DFT results

AlIn$_7$P$_6$As$_2$ [R3m], neutral indium vacancy defect (site 6 of 7), simulation box of 48 atoms / DFT (PBEsol) (remark: doubtful: the moment doesn't fit the electron count, so bands are partly filled on this k-mesh) / total spin moment per cell 0.538 μ_B / largest single-site spin moment (m$_{max}$) 0.067 μ_B
Ca$_2$H$_3$Br [P-3m1], neutral calcium interstitial, simulation box of 54 atoms / TASK / total spin moment per cell 2 μ_B / largest single-site spin moment (m$_{max}$) 0.357 μ_B
VZrSi$_2$O$_7$ [C2], neutral oxygen vacancy defect (site 2 of 4), simulation box of 33 atoms / DFT (PBEsol) / total spin moment per cell 8.996 μ_B / largest single-site spin moment (m$_{max}$) 2.498 μ_B
wurtzite BeO [P63mc], P substituting for O, 4.17% P / TPSS / total spin moment per cell 1 μ_B / largest single-site spin moment (m$_{max}$) 0.328 μ_B
Mo$_3$Ni$_2$O$_8$ [P6$_3$mc], nickel-site bismuth (6-fold site), 1 of 4 replaced / HSE06 hybrid DFT / total spin moment per cell 5 μ_B
ilmenite NiTiO3 [R-3], Nb substituting for Ti, 1 in 8 / DFT (PBEsol) (remark: not the ground state) / total spin moment per cell 15 μ_B / largest single-site spin moment (m$_{max}$) 1.470 μ_B
double perovskite ReZnBa$_2$O$_6$, neutral barium vacancy defect, simulation box of 40 atoms / r2SCAN meta-GGA / total spin moment per cell 2 μ_B / largest single-site spin moment (m$_{max}$) 0.278 μ_B
KCN$_6$O$_2$ [P-1], carbon-site phosphorus, 1 of 4 replaced / r2SCAN meta-GGA / total spin moment per cell 1 μ_B / largest single-site spin moment (m$_{max}$) 0.153 μ_B